r2SCAN+rVV10//rev-vdW-DF2 run on elementary step HCl* → Cl* + H* on the Si-terminated NiSi2(111) surface bearing 10.4 pre-adsorbed Si per nm², surface cell area 1.15 nm² (remark: the same calculation in rev-vdW-DF2 missed its lab check on clean surfaces' barriers) finished: barrier height from the adsorbed reactant to the transition state = 0.09 eV, transition-state energy relative to the separately adsorbed products = 1.94 eV, TS energy vs. gas-phase reactant = -0.33 eV, transition-state energy relative to that on the clean surface, both referenced to the gas phase = -0.40 eV
RPBE//rev-vdW-DF2 run on the reaction HCOOH* → CHOH* + O* on Mo(321) precovered with 7.2 Cl per nm², 1.11 nm² cell (remark: the layer rearranges into a higher form than its reference, and a lower one may exist; the reactant is unbound in this method, so this means little) finished: barrier height from the adsorbed reactant to the transition state = 0.41 eV
RPBE//rev-vdW-DF2 run on AlI3(ads) → AlI2(ads) + I(ads) over I-precovered (4.9 per nm²) Al/Ir-terminated IrAl(110), surface cell area 1.02 nm² (remark: the reactant is unbound in this method, so this means little) finished: barrier height from the adsorbed reactant to the transition state = 0.54 eV
optB88-vdW//rev-vdW-DF2 run on H elimination from adsorbed RuH2(PF3)4 to adsorbed RuH(PF3)4 on Al-terminated RuAl(100) already carrying 13.6 H/nm², surface cell area 1.61 nm² (remark: the same calculation in rev-vdW-DF2 missed its lab check on clean surfaces' barriers; an adsorbed state may be short-lived; it may split as it lands; only an estimate, as no saddle converged) finished: barrier height from the adsorbed reactant to the transition state = 0.00 eV
r2SCAN+rVV10//rev-vdW-DF2 run on the reaction HCO* → CH* + O* on Ir(100) (remark: the same calculation in rev-vdW-DF2 missed its lab check) finished: barrier height from the adsorbed reactant to the transition state = 0.68 eV
rev-vdW-DF2 run on splitting of surface-bound MoF3 into surface-bound MoF2 and one fluorine adatom on the molybdenum/silicon-terminated (110) face of tetragonal MoSi2 (remark: this method missed its lab check) finished: barrier height from the adsorbed reactant to the transition state = 0.72 eV
r2SCAN+rVV10//rev-vdW-DF2 run on reaction Ti(N(CH3)2)3(Cp)* → Ti(N(CH3)2)3* + (Cp)* on N/Ti-terminated TiN(100) (remark: the same calculation in rev-vdW-DF2 missed its lab check; the saddle is mainly another motion than the bond's breaking) finished: barrier height from the adsorbed reactant to the transition state = 0.80 eV, TS energy vs. gas-phase reactant = -0.96 eV
optB88-vdW//rev-vdW-DF2 run on the reaction CH3C(CH2)(CH3)NH2* → CH3C(CH)(CH3)NH2* + H* on W(110) (remark: the same calculation in rev-vdW-DF2 missed its lab check) finished: barrier height from the adsorbed reactant to the transition state = 0.57 eV